{"compound": "Fe₄Co₂PdNi₃", "space_group": "Amm2, #38", "method": "r²SCAN", "density of states within about 0.2 eV of the Fermi level [states/eV per atom]": 0.668, "spin polarisation near the Fermi level [%]": -61.28, "largest spin moment on one atom [μB]": 3.068}
{"compound": "Rb3CoH6", "space_group": "Fm-3m", "system": "+1.2% biaxial strain in the (111) plane", "method": "SevenNet-l3i5 (machine-learned potential)", "energy relative to the unstrained cell [meV/atom]": 0.695, "mean in-plane stress, positive in tension [GPa]": 0.556}
{"compound": "SnO", "space_group": "I4/m", "method": "rev-vdW-DF2", "hole mass (harmonic mean over directions) [m_e]": 1.009}
{"compound": "In₆PBi₂Sb₃", "space_group": "Cm, #8", "method": "HSE06", "calculated band gap [eV]": 0.0}